First-principles data

crystal	system	method	remark	result
silicon-rich hydrogenated amorphous silicon nitride (SiN:H) with 13% H (modelled as Si52N56H16)	reaction Si-Si + H2O → Si-OH + H-Si of one molecule with one Si-Si bond, at one 2.34 Å bond picked as typical, with the attacked Si bonded to 3 N and 1 Si, and the leaving Si to 2 N and 2 Si at angles of 98°, 118° and 121° to the bond	PBE0-D3(BJ) on r²SCAN+rVV10 geometries	the glass is a bond-switching model; leaves out any barrier to the bond's final parting	computed zone-centre energy gap of the cell at the reaction's saddle point 3.96 eV
amorphous ZrO2	reaction Zr-O + H2O → Zr-OH + H-O of one molecule with one Zr-O bond, at one 2.02 Å bond picked as typical, with the attacked Zr bonded to 7 O, and the leaving O to 3 Zr at angles of 107° and 145° to the bond	PBE0-D3(BJ) on r²SCAN+rVV10 geometries	a learned potential made the glass; the attacked bond doesn't fully break	computed zone-centre energy gap of the cell at the reaction's saddle point 5.75 eV; computed band gap E_g of the simulation cell (Γ point, product) 5.81 eV
BPSG (Si28B6P4O75 model, Si:B:P = 14:3:2)	reaction B-O + HCl → B-Cl + H-O of one molecule with one B-O bond, at one 1.37 Å bond chosen for a low-energy saddle point, where the B under attack has 3 O neighbours and the leaving O has 1 B and 1 Si, its other bond lying at 118° to this one	PBE0-D3(BJ) on r²SCAN+rVV10 geometries	the glass is a bond-switching model	computed zone-center band gap of the bare supercell before adding the molecule 7.73 eV; computed Γ-point electronic gap of the cell in the initial state (molecule in place, not yet reacted) 7.55 eV
low-k organosilicate glass (SiCOH) with a 2:3 CH3:Si ratio (Si27C18O45H54 supercell)	reaction Si-CH3 + CH3OH → Si-OCH3 + CH4 of one molecule with one Si-CH3 bond, attack at the Si of one SiO3C1 unit, 1.83 Å bond taken as typical, leaving C attached to 3 H and 1 Si at 109°, 111° and 112° to this bond	r²SCAN+rVV10	the glass is a bond-switching model	computed zone-center band gap of the bare supercell before adding the molecule 6.23 eV; computed Γ-point electronic gap of the cell in the initial state (molecule in place, not yet reacted) 5.30 eV; computed zone-centre energy gap of the cell at the reaction's saddle point 5.48 eV; computed band gap E_g of the simulation cell (Γ point, product) 6.14 eV